Calculated properties

* orthorhombic CoIr3 (Imm2, orthorhombic), (100) facet, d_slab = 5.4 Å: BEEF-vdW WF 5.10 eV
* monoclinic Hg4O2SeTeTl8 (C2/m, monoclinic): MS0 average volume per atom 28.8 Å^3/atom
* Cu6Zn5Ge (P2/m), neutral Cu vacancy (next to 4 Cu, 1 Ge and 7 Zn), 24-atom cell, from the pure elements: HSE06 (remark: doubtful: it includes the strain energy of another functional's geometry) defect formation energy 0.44 eV
* TaNb3SeS11 (Pm): rev-vdW-DF2 DOS within ~0.4 eV of EF 0.228 states/eV per atom, alloy formation enthalpy from the Pm parent compounds Ta4SeS11 and Nb4SeS11 2.300 meV/atom
* NaBa4B3N6 (Im-3m), neutral N interstitial, 28-atom cell, from the pure elements: r²SCAN+D3(BJ)-ATM defect formation energy 2.31 eV
* Mg3Pt2Sn2 (P63/mmc), Cu substituting for Mg (11-fold site), 1 in 18: HSE06 DOS within ~0.4 eV of EF 0.262 states/eV per atom
* orthorhombic Bi3Sb5Sc10Te2 (Amm2, orthorhombic): PBEsol E_form -0.95 eV per atom
* Al2Co2Ti, thin film exposing the (100) face, thickness of about 11 Å, with substitution of the outermost Al by Ge: PBEsol nearest-neighbor distance averaged over all atoms 2.418 Å, thickness between the outermost atoms 10.11 Å, nearest-neighbor distance between a substituted site and the rest of the film 2.439 Å
* monoclinic IrP2 (P2_1/c, monoclinic): v2-sregTM median photon energy hν for optical transitions 4.313 eV
* tetragonal GeMgN2 (I-42d, tetragonal), S_N defect, 1/20 substitution: PET-OMat-S (machine-learned potential) ΔE_sub 0.92 eV
* Sr3Al2SnO9 (P-3m1): PBEsol (remark: doubtful: the average over energy may be far from the value at the Fermi level itself, and can even change the other way) DOS within ~0.4 eV of EF 0.586 states/eV per atom
* tetragonal GaRuScZr (P4mm, tetragonal), (110) facet, d_slab = 11.5 Å: PET-OMAD-S (machine-learned potential) surface energy σ 1.66 J m⁻²